r2SCAN+rVV10 gives orthorhombic RaAgBiTe<sub>3</sub> (Cmcm, #63) a magnetization M of 0.0 μB per atom.